At the DFT (PBEsol) level, Hf0.5Zr0.5O2:(Sc,V) in the polar Pca2₁ phase, on 9.38% and 9.38% of cation sites respectively (zero stress, single Hf13Zr13Sc3V3O64 SQS, single domain, axis 1 ∥ long axis, axis 3 ∥ P (fluorite reference)) (remark: not checked against measurements) shows a piezoelectric coefficient e31 of -1.50 C/m², a piezoelectric coefficient e32 of -1.01 C/m², a piezoelectric coefficient e15 of -0.86 C/m² and a piezoelectric coefficient e24 of 0.35 C/m².
At the DFT (PBEsol) level, polar orthorhombic (Pca21) Hf0.5Zr0.5O2 with Tm on 12.5% of the cation sites and compensating vacancies on 3.12% of the O sites (zero stress, single Hf14Zr14Tm4O62 SQS, single domain, axis 1 ∥ long axis, axis 3 ∥ P (fluorite reference)) (remark: not checked against measurements) shows a piezoelectric coefficient e31 of 0.24 C/m², a piezoelectric coefficient e32 of -1.01 C/m², a piezoelectric coefficient e15 of 0.25 C/m² and a piezoelectric coefficient e24 of 0.79 C/m².
At the r2SCAN meta-GGA level, polar orthorhombic (Pca21) Hf0.75Zr0.25O2 with Sc on 12.5% of the cation sites and compensating vacancies on 3.12% of the O sites (stress-free, one quasi-random Hf21Zr7Sc4O62 cell, single domain, axis 1 the long one and 3 along the polarization as counted from fluorite) (remark: not checked against measurements) shows a piezoelectric coefficient e31 of -0.35 C/m², a piezoelectric coefficient e32 of -1.29 C/m², a piezoelectric coefficient e15 of 0.03 C/m² and a piezoelectric coefficient e24 of 0.68 C/m².
According to r2SCAN meta-GGA, Hf0.5Zr0.5O2:(Y,P) in the polar Pca2₁ phase, on 6.25% and 6.25% of cation sites respectively (zero stress, single Hf14Zr14Y2P2O64 SQS, single domain, axis 1 ∥ long axis, axis 3 ∥ P (fluorite reference)) (remark: not checked against measurements) has a piezoelectric coefficient e31 of -1.70 C/m², a piezoelectric coefficient e32 of -1.73 C/m², a piezoelectric coefficient e15 of -0.10 C/m² and a piezoelectric coefficient e24 of 0.67 C/m².